Computed values

compound & symmetry & method & result \\
\hline
Sn$_{3}$Si$_{5}$ & P3m1 & PET-MAD-S 1.6 (machine-learned potential) & elastic stiffness coefficient c$_{44}$ 23.72 GPa; Voigt-Reuss-Hill Poisson ratio ν$_{VRH}$ 0.291; hardness (Vickers, empirical estimate) 4.604 GPa \\
PtSn$_{4}$S$_{8}$Se$_{2}$ & P3m1 & PET-MAD-S 1.6+D3(BJ) (machine-learned potential) & elastic stiffness coefficient c$_{44}$ 12.63 GPa; Voigt-Reuss-Hill Poisson ratio ν$_{VRH}$ 0.261 \\